Calculated properties

At the PET-MAD, harmonic, on a structure that the potential relaxed and DFT didn't level, tetragonal BiOI in P4/nmm (remark: without LO-TO splitting) shows a highest-frequency Γ mode without LO–TO splitting of 433 cm⁻¹. According to r2SCAN+D3, hexagonal AsBrHg₃S₄ in P6₃mc has a V/N of 25.1 Å³/atom. According to PBE0, Gd5Si3 in P63/mcm has a Gd spin moment of 7.31 Bohr magnetons. At the LDA level, orthorhombic BaO₅Si₂ in Pnma (remark: of the electrons alone, at long wavelengths) shows a refractive index of 1.69 and a birefringence δ of 0.0340. Experiment gives BaO5Si2 (Pnma) a refractive index of 1.617 (sanbornite (β, orthorhombic), at 589 nm, single value for biaxial crystal).